Calculated properties

Formula & Symmetry & System & Functional & Remark & Result \\
\hline
Ba$_{3}$O & Cmme, no. 67 & - & r²SCAN+rVV10 & - & adhesion energy per unit area on Al(001) calculated with r2SCAN+rVV10 1.39 J/m² \\
SiO$_{2}$(100) (P4$_{1}$2$_{1}$2) covered by cubic FeCo(110) & - & - & r²SCAN+rVV10 & - & minimum distance across the interface d$_{min}$ 1.96 Å \\
ScOBr on GeI2 & - & - & r²SCAN+rVV10 with HSE06 band edges & - & conduction band offset (ScOBr relative to GeI$_{2}$) 0.292 eV \\
double perovskite YSr$_{2}$SbO$_{6}$ & - & partner: Al(001), face: (0 1 0) & r²SCAN with HSE06's edges & - & n-SBH for contact with Al(001) (r2SCAN, VBM and CBM from HSE06) 1.75 eV; p-type Schottky barrier height with Al(001) (r2SCAN with HSE06 band edges) 4.02 eV \\
cubic TiN(100)/orthorhombic La$_{4}$O$_{4}$Se$_{3}$(100) Schottky contact & - & - & r²SCAN+rVV10 with HSE06 band edges & this method failed a lab check: a barrier's change between two metals on one substrate & n-type Schottky barrier 0.693 eV; p-type Schottky barrier 1.54 eV \\
2D heterostructure Mo$_{0.25}$W$_{0.75}$Te$_{2}$/SnS & - & - & r²SCAN+rVV10 & - & binding energy between the layers 19.6 meV/Å^2; interlayer distance 3.57 Å; interface dipole Δ -0.0436 eV \\
2D heterostructure HfSSe/MoTeSe & - & - & r²SCAN+rVV10 with HSE06 band edges & this method failed a lab check: barrier for holes & valence band offset (MoTeSe relative to HfSSe) 0.404 eV \\
monoclinic MgWO$_{4}$(010)/β-TeO$_{3}$(10$\bar{1}$1) heterojunction & - & - & r²SCAN+rVV10 with HSE06 band edges & - & valence band offset (MgWO$_{4}$ relative to TeO$_{3}$) 0.800 eV; conduction band offset (MgWO$_{4}$ relative to TeO$_{3}$) 2.47 eV \\